Calculated properties

ZnEt2 adsorbed on a free monolayer of h-BN (coverage 0.74 per nm², intact) was studied in r2SCAN+rVV10, where its shortest nonbonded distance from adsorbate Zn to surface N equals 3.33 Å.